Simulation summary

Within PBEsol, the (11-20) MgO surface [P63mc] (4.9 Å film) is found to have a VBM depth below vacuum of 5.37 eV. In experiments on MgO (Fm-3m), the ionisation energy is 9.1 eV (UPS).